Sc₂YAl₂N₅ in No. 160 was studied in r²SCAN, where its density equals 4.671 g/cm³, its mean distance to the nearest neighbour equals 2.186 Å, its lattice constant a equals 3.124 Å, its lattice constant c equals 38.22 Å and its mean distance from the Y site to its 6 nearest neighbours equals 2.336 Å.

NaRb₂TlI₆ in No. 148 was studied in r²SCAN, where its density equals 4.385 g/cm³, its mean distance to the nearest neighbour equals 3.166 Å, its lattice constant a equals 8.744 Å, its lattice constant c equals 19.90 Å and its mean distance from the I site to its 2 nearest neighbours equals 3.102 Å.

Ba2AsI in R3m was studied in r²SCAN, where its density equals 4.676 g/cm³, its mean distance to the nearest neighbour equals 3.370 Å, its lattice constant a equals 4.774 Å, its lattice constant c equals 25.72 Å and its mean distance from the Ba site to its 3 nearest neighbours equals 3.253 Å.

Within r²SCAN, Mg₃Nb₂ in No. 166 is found to have a density of 4.338 g/cm³, a mean distance to the nearest neighbour of 2.977 Å, a lattice constant a of 2.977 Å, a lattice constant c of 38.71 Å and a mean distance from the Nb site to its 12 nearest neighbours of 3.020 Å.

In the lab, Ba3As2O8 (R-3m) shows a density of 5.6 g/cm³ (trigonal) and a = 5.774, c = 21.204 Å (trigonal). Ba3As2O8 in R-3m was studied in r²SCAN, where its density equals 5.573 g/cm³, its mean distance to the nearest neighbour equals 1.914 Å, its lattice constant a equals 5.783 Å, its lattice constant c equals 21.29 Å and its mean distance from the As site to its 4 nearest neighbours equals 1.695 Å.

ordered Mg₀.₅Hg₀.₂₅Zn₀.₂₅Te in No. 25 was studied in HSE06, where its density equals 5.205 g/cm³, its mean distance to the nearest neighbour equals 2.738 Å, its lattice constant a equals 4.534 Å, its lattice constant b equals 9.069 Å, its lattice constant c equals 6.401 Å and its mean distance from the Mg site to its 4 nearest neighbours equals 2.790 Å.

ordered Ge₀.₅Sn₀.₅ in No. 53 was studied in r²SCAN, where its density equals 5.535 g/cm³, its mean distance to the nearest neighbour equals 2.570 Å, its lattice constant a equals 4.312 Å, its lattice constant b equals 8.727 Å, its lattice constant c equals 6.102 Å and its mean distance from the Ge site to its 4 nearest neighbours equals 2.560 Å.

SnHg₂Cd₂S₅ in No. 44 was studied in HSE06, where its density equals 5.516 g/cm³, its mean distance to the nearest neighbour equals 2.585 Å, its lattice constant a equals 4.227 Å, its lattice constant b equals 4.227 Å, its lattice constant c equals 30.50 Å and its mean distance from the Sn site to its 4 nearest neighbours equals 2.790 Å.

Within r²SCAN, ordered CuHgInTe₀.₅S₂.₅ in No. 1 is found to have a density of 5.980 g/cm³, a mean distance to the nearest neighbour of 2.394 Å, a lattice constant a of 7.068 Å, a lattice constant b of 7.085 Å, a lattice constant c of 7.106 Å and a mean distance from Te to its 4 nearest neighbours of 2.657 Å.

Within r²SCAN, C2Si3 in Cm is found to have a density of 3.029 g/cm³, a mean distance to the nearest neighbour of 1.823 Å, a lattice constant a of 10.38 Å, a lattice constant b of 2.780 Å, a lattice constant c of 9.245 Å and a β of the conventional cell of 117.1 °.

Cd₃PbSe₄ in No. 47 was studied in r²SCAN, where its density equals 7.267 g/cm³, its mean distance to the nearest neighbour equals 2.851 Å, its lattice constant a equals 4.086 Å, its lattice constant b equals 5.869 Å, its lattice constant c equals 8.198 Å and its mean distance from the Cd site to its 6 nearest neighbours equals 2.884 Å.

Within r²SCAN, Ti₃C₂N in No. 139 is found to have a density of 5.059 g/cm³, a mean distance to the nearest neighbour of 2.141 Å, a lattice constant a of 3.040 Å, a lattice constant c of 12.90 Å and a mean distance from the Ti site to its 6 nearest neighbours of 2.150 Å.

KRbSe in No. 216 was studied in HSE06, where its density equals 2.745 g/cm³, its mean distance to the nearest neighbour equals 3.420 Å, its lattice constant a equals 7.897 Å and its mean distance from the K site to its 4 nearest neighbours equals 3.420 Å.

Within r²SCAN, Ti₃NbNi₂ in No. 42 is found to have a density of 6.605 g/cm³, a mean distance to the nearest neighbour of 2.528 Å, a lattice constant a of 4.882 Å, a lattice constant b of 8.943 Å, a lattice constant c of 8.152 Å and a mean distance from the Ti site to its 15 nearest neighbours of 2.941 Å.

MnRhPtSn in No. 216 was studied in r²SCAN, where its density equals 12.32 g/cm³, its mean distance to the nearest neighbour equals 2.743 Å, its lattice constant a equals 6.335 Å and its mean distance from the Sn site to its 8 nearest neighbours equals 2.743 Å.

Within r²SCAN, Pd7Pb in I4/mmm is found to have a density of 12.47 g/cm³, a mean distance to the nearest neighbour of 2.785 Å, a lattice constant a of 4.009 Å, a lattice constant c of 15.78 Å and a mean distance from the Pb site to its 12 nearest neighbours of 2.844 Å.